Relaxed structures from a DFT study of the reaction AsH2C(CH3)3(g) + CH3* → AsHC(CH3)3* + CH4(g) (exchange with a surface group; the molecule's H atom bonds to the surface group's C atom, and the rest of the molecule stays on the surface) at a surface In atom on otherwise clean InSb(110)

They can include metastable forms and reference structures, such as a clean host or a free molecule. Learned potentials proposed many of the starting structures, and made any amorphous part.

A slab (CH16In30Sb30), relaxed in r2SCAN+rVV10 with the first 24 atoms held:
77
Lattice="13.8336 0 0 0 13.0424 0 0 0 30" pbc="T T F"
H 0 1.01 6
H 4.611 1.01 6
H 9.222 1.01 6
H 2.306 3.898 6.024
H 6.917 3.898 6.024
H 11.528 3.898 6.024
H 0 7.532 6
H 4.611 7.532 6
H 9.222 7.532 6
H 2.306 10.419 6.024
H 6.917 10.419 6.024
H 11.528 10.419 6.024
In 0 0 7.429
In 4.611 0 7.429
In 9.222 0 7.429
Sb 2.306 4.891 7.429
Sb 6.917 4.891 7.429
Sb 11.528 4.891 7.429
In 0 6.521 7.429
In 4.611 6.521 7.429
In 9.222 6.521 7.429
Sb 2.306 11.412 7.429
Sb 6.917 11.412 7.429
Sb 11.528 11.412 7.429
In 2.306 3.15 9.661
In 6.915 3.162 9.681
In 11.532 3.162 9.683
In 2.318 9.687 9.687
In 6.912 9.679 9.679
In 11.525 9.685 9.682
Sb 0 1.522 9.767
Sb 4.614 1.525 9.764
Sb 9.222 1.538 9.752
Sb 4.612 8.044 9.771
Sb 0.004 8.062 9.754
Sb 9.223 8.051 9.763
Sb 2.312 4.773 11.978
Sb 6.92 4.762 12.021
Sb 11.527 4.762 12.031
In 9.221 6.406 12.041
In 13.83 6.401 12.015
Sb 6.931 11.277 12.022
Sb 11.515 11.291 12.021
In 0.006 12.906 12.038
In 4.62 12.907 12.032
In 9.218 12.942 12.026
In 4.626 6.405 12.058
Sb 2.314 11.262 12.051
Sb 4.654 1.538 14.319
Sb 13.825 1.542 14.322
Sb 9.189 1.567 14.309
In 2.326 3.124 14.279
Sb 0 8.114 14.273
Sb 9.208 8.056 14.34
In 11.511 3.183 14.407
In 6.905 3.272 14.444
Sb 4.637 7.98 14.378
In 2.384 9.683 14.438
In 6.878 9.699 14.394
In 11.501 9.723 14.398
In 9.196 5.911 16.146
In 13.638 6.006 16.067
In 0.005 12.422 16.096
In 4.622 12.428 16.108
In 9.221 12.451 16.083
Sb 2.397 4.952 16.454
In 4.916 6.482 16.778
Sb 11.494 4.502 16.949
Sb 2.31 11.061 16.928
Sb 6.931 11.052 16.903
Sb 11.521 11.063 16.908
Sb 6.931 4.51 16.972
H 2.124 3.849 17.727
H 3.715 8.306 18.444
C 4.609 7.694 18.557
H 5.475 8.341 18.705
H 4.494 7.037 19.42

A slab (AsC5H27In30Sb30), relaxed in r2SCAN+rVV10 with the first 24 atoms held:
93
Lattice="13.8336 0 0 0 13.0424 0 0 0 30" pbc="T T F"
H 0 1.01 6
H 4.611 1.01 6
H 9.222 1.01 6
H 2.306 3.898 6.024
H 6.917 3.898 6.024
H 11.528 3.898 6.024
H 0 7.532 6
H 4.611 7.532 6
H 9.222 7.532 6
H 2.306 10.419 6.024
H 6.917 10.419 6.024
H 11.528 10.419 6.024
In 0 0 7.429
In 4.611 0 7.429
In 9.222 0 7.429
Sb 2.306 4.891 7.429
Sb 6.917 4.891 7.429
Sb 11.528 4.891 7.429
In 0 6.521 7.429
In 4.611 6.521 7.429
In 9.222 6.521 7.429
Sb 2.306 11.412 7.429
Sb 6.917 11.412 7.429
Sb 11.528 11.412 7.429
In 2.306 3.15 9.662
In 6.914 3.164 9.684
In 11.532 3.164 9.688
In 2.316 9.682 9.684
In 6.919 9.681 9.68
In 11.519 9.686 9.683
Sb 0 1.521 9.766
Sb 4.613 1.523 9.764
Sb 9.223 1.537 9.754
Sb 4.616 8.048 9.769
Sb 9.223 8.047 9.764
Sb -0.001 8.064 9.753
Sb 2.311 4.79 11.969
Sb 6.919 4.766 12.022
Sb 11.524 4.767 12.033
In 9.219 6.411 12.046
In 13.824 6.409 12.019
Sb 6.933 11.27 12.031
Sb 11.513 11.283 12.029
In 0.005 12.896 12.03
In 4.617 12.894 12.024
In 9.218 12.939 12.029
In 4.63 6.414 12.057
Sb 2.311 11.251 12.052
Sb 4.65 1.546 14.291
Sb 9.191 1.585 14.299
Sb 13.825 1.555 14.296
In 2.329 3.134 14.257
Sb 13.823 8.109 14.291
In 11.516 3.199 14.412
In 6.9 3.278 14.444
Sb 4.643 7.975 14.39
Sb 9.204 8.016 14.358
In 2.381 9.669 14.439
In 6.897 9.683 14.403
In 11.476 9.708 14.405
In 13.632 5.998 16.091
In 0.018 12.446 16.069
In 4.591 12.455 16.087
In 9.213 12.475 16.072
In 9.196 6.027 16.372
Sb 2.399 4.947 16.451
In 4.924 6.454 16.783
Sb 2.303 11.068 16.926
Sb 6.91 11.098 16.889
Sb 11.527 11.107 16.89
Sb 6.924 4.48 16.967
Sb 11.5 4.475 16.956
H 2.145 3.828 17.716
H 3.689 8.296 18.398
C 4.617 7.737 18.519
H 8.352 8.957 18.517
As 9.294 7.774 18.555
H 5.445 8.443 18.596
H 10.578 8.562 18.646
H 4.565 7.13 19.424
H 7.469 5.807 19.933
H 9.944 5.215 20.019
C 9.09 7.175 20.445
H 6.924 7.422 20.416
H 11.137 6.421 20.526
C 7.669 6.646 20.605
C 10.114 6.069 20.678
H 10.343 8.768 21.248
H 8.617 9.164 21.196
C 9.337 8.361 21.369
H 7.531 6.293 21.632
H 10.031 5.718 21.712
H 9.231 8.034 22.41

A slab (AsC5H27In30Sb30), relaxed in r2SCAN+rVV10 with the first 24 atoms held:
93
Lattice="13.8336 0 0 0 13.0424 0 0 0 30" pbc="T T F"
H 0 1.01 6
H 4.611 1.01 6
H 9.222 1.01 6
H 2.306 3.898 6.024
H 6.917 3.898 6.024
H 11.528 3.898 6.024
H 0 7.532 6
H 4.611 7.532 6
H 9.222 7.532 6
H 2.306 10.419 6.024
H 6.917 10.419 6.024
H 11.528 10.419 6.024
In 0 0 7.429
In 4.611 0 7.429
In 9.222 0 7.429
Sb 2.306 4.891 7.429
Sb 6.917 4.891 7.429
Sb 11.528 4.891 7.429
In 0 6.521 7.429
In 4.611 6.521 7.429
In 9.222 6.521 7.429
Sb 2.306 11.412 7.429
Sb 6.917 11.412 7.429
Sb 11.528 11.412 7.429
In 2.304 3.152 9.663
In 6.911 3.163 9.684
In 11.532 3.162 9.686
In 2.314 9.685 9.686
In 6.915 9.68 9.678
In 11.519 9.687 9.684
Sb -0.001 1.522 9.766
Sb 4.609 1.525 9.763
Sb 9.221 1.538 9.754
Sb 4.612 8.046 9.771
Sb 9.221 8.049 9.76
Sb 13.832 8.063 9.755
Sb 2.312 4.783 11.976
Sb 6.919 4.76 12.026
Sb 11.526 4.763 12.032
In 9.219 6.401 12.032
In 13.826 6.405 12.019
Sb 6.927 11.278 12.022
Sb 11.511 11.287 12.03
In 0.001 12.904 12.036
In 4.612 12.901 12.027
In 9.216 12.943 12.03
In 4.63 6.409 12.06
Sb 2.306 11.258 12.053
Sb 4.652 1.54 14.306
Sb 9.186 1.584 14.307
Sb 13.817 1.555 14.311
In 2.327 3.126 14.268
Sb 9.199 8.027 14.324
Sb 13.823 8.108 14.288
In 11.506 3.203 14.417
Sb 4.639 7.978 14.388
In 2.379 9.672 14.436
In 6.892 9.687 14.385
In 11.477 9.705 14.4
In 6.897 3.284 14.459
In 13.627 6 16.091
In 0.028 12.437 16.077
In 4.607 12.435 16.092
In 9.227 12.466 16.072
In 9.178 6.069 16.353
Sb 2.393 4.949 16.454
In 4.914 6.471 16.791
Sb 2.312 11.056 16.931
Sb 6.929 11.075 16.883
Sb 11.537 11.09 16.894
Sb 6.923 4.503 16.976
Sb 11.472 4.504 16.951
H 2.138 3.835 17.723
C 4.601 7.747 18.534
H 5.235 8.632 18.452
H 9.513 9.237 18.468
As 9.006 7.817 18.557
H 3.559 8.066 18.572
H 7.584 8.128 18.947
H 11.622 6.619 19.407
H 4.848 7.2 19.445
H 9.579 5.147 19.819
H 11.639 8.299 19.977
C 11.27 7.293 20.192
C 9.751 7.263 20.32
H 8.159 5.807 20.642
C 9.249 5.848 20.59
H 11.717 6.964 21.135
H 9.613 9.248 21.202
C 9.274 8.229 21.397
H 9.645 5.5 21.549
H 8.186 8.238 21.48
H 9.681 7.918 22.365

A slab (AsC5H27In30Sb30), relaxed in r2SCAN+rVV10 with the first 24 atoms held:
93
Lattice="13.8336 0 0 0 13.0424 0 0 0 30" pbc="T T F"
H 0 1.01 6
H 4.611 1.01 6
H 9.222 1.01 6
H 2.306 3.898 6.024
H 6.917 3.898 6.024
H 11.528 3.898 6.024
H 0 7.532 6
H 4.611 7.532 6
H 9.222 7.532 6
H 2.306 10.419 6.024
H 6.917 10.419 6.024
H 11.528 10.419 6.024
In 0 0 7.429
In 4.611 0 7.429
In 9.222 0 7.429
Sb 2.306 4.891 7.429
Sb 6.917 4.891 7.429
Sb 11.528 4.891 7.429
In 0 6.521 7.429
In 4.611 6.521 7.429
In 9.222 6.521 7.429
Sb 2.306 11.412 7.429
Sb 6.917 11.412 7.429
Sb 11.528 11.412 7.429
In 2.307 3.15 9.661
In 6.913 3.162 9.682
In 11.529 3.159 9.684
In 2.314 9.687 9.688
In 6.915 9.682 9.682
In 11.522 9.69 9.686
Sb 0 1.523 9.767
Sb 4.612 1.524 9.759
Sb 9.22 1.535 9.757
Sb 4.612 8.046 9.771
Sb -0.001 8.063 9.752
Sb 9.223 8.051 9.761
Sb 2.311 4.777 11.977
Sb 6.919 4.762 12.024
Sb 11.523 4.755 12.034
In 9.221 6.403 12.036
In 13.824 6.396 12.01
Sb 2.311 11.265 12.049
Sb 6.93 11.272 12.03
Sb 11.512 11.297 12.026
In 0.005 12.91 12.041
In 4.621 12.899 12.017
In 9.212 12.944 12.038
In 4.626 6.408 12.058
Sb 4.651 1.512 14.293
Sb 13.831 1.542 14.331
Sb 9.178 1.565 14.329
In 2.344 3.117 14.269
Sb 0.004 8.121 14.259
Sb 9.199 8.06 14.327
In 11.511 3.171 14.407
In 6.881 3.262 14.442
Sb 4.63 7.986 14.379
In 2.384 9.7 14.443
In 6.871 9.708 14.415
In 11.498 9.716 14.395
In 9.207 5.919 16.129
In 13.624 6.021 16.054
In 0.001 12.416 16.101
In 9.203 12.437 16.096
In 4.614 12.58 16.293
Sb 2.381 4.954 16.447
In 4.901 6.489 16.779
Sb 11.495 4.502 16.947
Sb 6.913 11.047 16.913
Sb 2.308 11.062 16.925
Sb 11.515 11.059 16.905
Sb 6.934 4.534 16.962
H 2.09 3.855 17.726
H 4.344 2.719 18.403
H 3.665 8.288 18.441
As 4.815 1.288 18.495
C 4.584 7.711 18.553
H 5.426 8.395 18.668
H 6.243 1.588 18.87
H 2.169 0.189 19.365
H 4.513 7.07 19.432
H 4.147 11.686 19.795
H 2.209 1.867 19.94
C 2.548 0.85 20.149
C 4.067 0.773 20.268
C 4.521 12.386 20.547
H 5.609 12.303 20.581
H 2.096 0.534 21.095
H 4.305 2.768 21.113
C 4.583 1.735 21.331
H 5.669 1.685 21.426
H 4.132 12.068 21.52
H 4.148 1.468 22.3

A slab (AsC4H23In30Sb30), relaxed in r2SCAN+rVV10 with the first 24 atoms held:
88
Lattice="13.8336 0 0 0 13.0424 0 0 0 30" pbc="T T F"
H 0 1.01 6
H 4.611 1.01 6
H 9.222 1.01 6
H 2.306 3.898 6.024
H 6.917 3.898 6.024
H 11.528 3.898 6.024
H 0 7.532 6
H 4.611 7.532 6
H 9.222 7.532 6
H 2.306 10.419 6.024
H 6.917 10.419 6.024
H 11.528 10.419 6.024
In 0 0 7.429
In 4.611 0 7.429
In 9.222 0 7.429
Sb 2.306 4.891 7.429
Sb 6.917 4.891 7.429
Sb 11.528 4.891 7.429
In 0 6.521 7.429
In 4.611 6.521 7.429
In 9.222 6.521 7.429
Sb 2.306 11.412 7.429
Sb 6.917 11.412 7.429
Sb 11.528 11.412 7.429
In 2.305 3.145 9.658
In 6.91 3.161 9.685
In 11.535 3.161 9.684
In 2.305 9.687 9.688
In 6.93 9.688 9.684
In 11.514 9.689 9.685
Sb 0 1.515 9.77
Sb 4.611 1.516 9.769
Sb 9.223 1.54 9.754
Sb 9.222 8.044 9.765
Sb 4.617 8.064 9.755
Sb 13.827 8.064 9.754
Sb 2.307 4.794 11.961
Sb 6.93 4.762 12.027
Sb 11.514 4.765 12.025
In 4.635 6.403 12.018
In 13.813 6.402 12.015
Sb 6.937 11.277 12.034
Sb 11.51 11.273 12.038
In 4.616 12.897 12.039
In 9.225 12.94 12.025
In 13.825 12.901 12.046
In 9.221 6.425 12.061
Sb 2.304 11.254 12.058
In 2.306 3.104 14.226
Sb 4.65 1.554 14.302
Sb 9.221 1.553 14.321
Sb 13.785 1.568 14.307
Sb 4.662 8.096 14.295
Sb 13.788 8.101 14.289
In 6.944 3.24 14.434
In 11.486 3.256 14.438
Sb 9.216 7.932 14.417
In 7.017 9.705 14.416
In 11.423 9.695 14.419
In 2.308 9.693 14.464
In 4.987 6.039 16.144
In 13.514 6.032 16.127
In 0.005 12.449 16.075
In 4.623 12.438 16.074
In 9.218 12.444 16.116
Sb 2.326 4.968 16.41
In 9.222 6.288 16.766
Sb 2.308 11.088 16.933
Sb 6.912 11.061 16.923
Sb 11.542 11.078 16.91
Sb 7.027 4.426 16.994
Sb 11.439 4.464 16.998
H 2.307 3.85 17.696
H 9.631 9.085 18.127
As 8.699 8.018 18.692
H 11.629 6.859 18.981
H 11.686 8.547 19.504
H 9.784 5.323 19.823
C 11.402 7.537 19.807
C 9.933 7.464 20.2
C 9.552 6.046 20.61
H 12.031 7.247 20.658
H 8.488 5.965 20.844
H 9.901 9.464 21.064
C 9.656 8.437 21.344
H 10.113 5.752 21.505
H 8.609 8.41 21.65
H 10.27 8.171 22.213
